Simulation summary

r²SCAN on r²SCAN+rVV10 geometries gives a C atom (bonded to 2 O and C) of intact adsorbed tBuCOOH on bare Ru(0001) (coverage 0.99 per nm²) a Bader charge of C (ground state) of 1.55 e, a Bader charge of C (with the core hole, counting its charge) of 0.35 e and an adsorbate's gain of Bader electrons with the core hole (which overstates the charge transfer) of 0.90.
ωB97M-V with measured sublimation enthalpies and rev-vdW-DF2's formation energy of the solid predicts that the reaction 2/3 Ru3(CO)12(g) + Si3H8(g) → Ru2Si3(s) + 8 CO(g) + 4 H2(g) (remark: this method missed its lab check) has a reaction enthalpy at 298 K of -1.01 eV.
r²SCAN with semicore states predicts that a Zn atom (bonded to 4 O at 1.88 to 2.04 Å) in amorphous In-Ga-Zn oxide (In:Ga:Zn = 1:3:2) (defect-free, quenched sample 4) (remark: such values missed their lab check; a learned potential made the glass) has a quadrupole coupling C_Q of ⁶⁷Zn of -23.6 MHz.
LDA predicts that monoclinic (P21/c) HfO2 with Mg on 6.25% of the cation sites and compensating vacancies on 3.12% of the O sites (clamped to the polar phase's (111) plane at +2% biaxial strain, in its own lowest orientation, one quasi-random Hf30Mg2O62 cell) (remark: not checked against measurements) has a mean static permittivity (at fixed strain) of 18.3, a static permittivity normal to the film (at fixed strain, with its long axis at about 55° to the film's normal, its twofold axis at about 55° to the film's normal and the normal within its obtuse angle) of 17.9, a mean optical permittivity of 4.97, a lowest principal static permittivity (at fixed strain) of 15.6, a middle principal static permittivity (at fixed strain) of 18.7 and a highest principal static permittivity (at fixed strain) of 20.5.
r2SCAN predicts that the (v$_{O}$–Si$_{Hf}$) defect complex in ordered Hf$_{0.5}$Zr$_{0.5}$O$_{2}$ (space group Pc) (polar orthorhombic phase, Hf and Zr in alternate (001) planes, charge 0, on the O site with 2 Hf at 2.04 to 2.13 Å and 1 Zr at 2.17 Å, atom: O with 1 Si at 1.69 Å and 2 Zr at 2.12 to 2.25 Å, 1.7 Å from the defect) has a Bader charge of O (ground state) of -1.49 e and a change in the Bader charge of O (from the perfect crystal) of -0.17 e.
RPBE + Boltzmann transport with electron-phonon scattering gives B2 MgTl (space group Pm$\bar{3}$m) (remark: the same calculation in r2SCAN missed its lab check) a phonon-limited resistivity at 295 K of 13.9 μΩ cm and an electron mean free path at 295 K, as ρλ over the phonon-limited resistivity of 7.04 nm.
r²SCAN+rVV10 predicts that P on S's site beside a vacancy of S across the layer in free-standing monolayer 2H-WS2 has a most stable charge with Fermi level in mid gap of -1 e.
PBEsol ΔSCF on r²SCAN+rVV10 geometries predicts that an N atom (in N2, which has no bond to the surface; bonded to N; one of 2 alike) of reacted N2O (split into N2 (with no bond to the surface) and O (on Si)) on H–Si(100)(2×1) with one Si–H bond per dimer atom (adsorption density 0.85 nm⁻²) (remark: other products may be lower; less sure, as electrons probably drifted into a level that the hole pulls down; a charge-transfer final state, so the main line may lie higher) has a core-level N 1s binding energy (from the vacuum level of the adsorbate-free surface, calibrated to one measured line) of 405.86 eV.
ωB97M-V//ωB97X-D3(BJ) predicts that gaseous InMe2(OH2) (name: aquadimethylindium) (remark: not checked against measurements) has a vertical ionization energy of 6.42 eV, an adiabatic ionization energy of 5.13 eV, a vertical electron affinity of 0.50 eV, an adiabatic electron affinity (the anion is in loosely held pieces) of 1.34 eV and an anion vertical detachment energy (the anion is in loosely held pieces) of 1.90 eV.
PBEsol predicts that the Ag impurity on the (111) surface of copper (space group Fm$\bar{3}$m) (unreconstructed vicinal (332) surface, close-packed B-type steps (triangular microfacet), terrace width 11.7 Å, Ag adatom in an fcc hollow site on the terrace, one per 7.6 Å of step length) (remark: not checked against measurements; on a coarse k-mesh) has an energy above its best site as an adatom on the terrace of 0.01 eV.
r²SCAN+rVV10 gives a free-standing (-111) film of 5 cation layers cut from monoclinic (P21/c) HfO2 (with 1 NH3 taken up on each face per 44 Å² cell) (remark: not checked against measurements) a surface stress along the cell's 6.69 Å edge (positive if tensile) of 4.08 N/m, a surface stress perpendicular to the cell's 6.69 Å edge (positive if tensile) of 2.60 N/m and a magnitude of the shear surface stress along the cell's 6.69 Å edge of 0.32 N/m.
PBEsol at r²SCAN's lattice gives the (O$_{i}$–Al$_{Zn}$) defect complex in indium gallium zinc oxide (space group P2/m) (Ga and Zn ordered in rows, charge +1, C1 symmetry, local vibrational mode: the highest of 4, mainly a stretch of O-O) (remark: its lab check passed, but had no case like this) a harmonic wavenumber of 922 cm-1.